MoO3, sheet, -0.8% biaxial strain in its plane by PET-OMAD-S (machine-learned potential) → energy relative to the unstrained cell 1.132 meV/atom, mean in-plane stress, positive in tension -1.325 N/m
beta-NiS, under biaxial strain of +2% in the (0001) plane, other dimensions fixed by GGA-PBEsol → density of states within about 0.2 eV of the Fermi level 0.502 states/eV per atom, energy relative to the unstrained cell 9.832 meV/atom, mean in-plane stress, positive in tension 5.892 GPa
HgMgAg<sub>2</sub>As<sub>2</sub>S<sub>6</sub> (space group P1, no. 1), uniaxial strain ∥ [100]: -1.5% by HSE06+D3(BJ) → calculated band gap 2.37 eV
La5YO9 (space group R3) by SevenNet-0 (machine-learned potential) → shear modulus (Hill average) 27.97 GPa, Young's modulus (Hill average) 77.43 GPa, elastic constant C11 182.4 GPa, elastic constant C12 117.7 GPa, elastic constant C13 77.97 GPa, elastic constant C33 127.2 GPa